First-principles data

compound & symmetry & method & NN Nb–Fe separation [Å] & NN Nb–Nb separation [Å] \\
\hline
FeNb₅ & Cmmm & r2SCAN & 2.71 & 2.75 \\